Computed values

compound, space group, functional, result
WNi5Ir4, P-1, r2SCAN, average net Bader charge per W atom 1.16 e; average net Bader charge per Ni atom 0.17 e; average net Bader charge per Ir atom -0.50 e
Ag2K2GeBr6, C2/m, r2SCAN+rVV10, average net Bader charge per K atom 0.86 e; average net Bader charge per Ag atom 0.46 e; average net Bader charge per Ge atom 1.02 e; average net Bader charge per Br atom -0.61 e
Al2Au5Cu2, P1, r2SCAN, average net Bader charge per Cu atom 0.24 e; average net Bader charge per Au atom -0.83 e; average net Bader charge per Al atom 1.84 e
NiMn3, Fm-3m, r2SCAN, average net Bader charge per Mn atom 0.26 e; average net Bader charge per Ni atom -0.77 e
V4Gd3LaO16, C222, r2SCAN, average net Bader charge per La atom 2.25 e; average net Bader charge per Gd atom 2.26 e; average net Bader charge per V atom 2.26 e; average net Bader charge per O atom -1.13 e
Al2CuRh2NiTi2, P-4m2, r2SCAN, average net Bader charge per Ti atom 1.46 e; average net Bader charge per Ni atom -0.91 e; average net Bader charge per Rh atom -2.25 e; average net Bader charge per Cu atom -0.80 e; average net Bader charge per Al atom 1.64 e
ZnSiAsP, I212121, r2SCAN, average net Bader charge per Zn atom 0.63 e; average net Bader charge per Si atom 1.77 e; average net Bader charge per As atom -1.04 e; average net Bader charge per P atom -1.36 e
PbSrBaCl6, P-31c, r2SCAN+rVV10, average net Bader charge per Ba atom 1.64 e; average net Bader charge per Sr atom 1.63 e; average net Bader charge per Pb atom 1.34 e; average net Bader charge per Cl atom -0.77 e